First-principles data

According to r2SCAN, Au3Ba6Rh in P21/c has a modulus of rigidity (G) of 8 GPa and a Young's modulus E of 21 GPa.
According to r²SCAN+rVV10, Cs2ThTe3 in C2/m has a modulus of rigidity (G) of 12 GPa and a Young's modulus E of 30 GPa.
At the r2SCAN level, Bi3SbTe6 in R3m shows a modulus of rigidity (G) of 14 GPa and a Young's modulus E of 34 GPa.
According to r2SCAN, RuTaO4 in I41md has a modulus of rigidity (G) of 100 GPa and a Young's modulus E of 264 GPa.
At the r2SCAN level, Pd5Te6 in C2/m shows a modulus of rigidity (G) of 19 GPa and a Young's modulus E of 51 GPa.
According to r²SCAN+rVV10, Se2Si in I-42d has a modulus of rigidity (G) of 18 GPa and a Young's modulus E of 45 GPa.
According to r2SCAN, Sc5HfRh6 in Cmmm has a modulus of rigidity (G) of 48 GPa and a Young's modulus E of 130 GPa.
According to r2SCAN, BiHoNi in F-43m has a modulus of rigidity (G) of 57 GPa and a Young's modulus E of 142 GPa.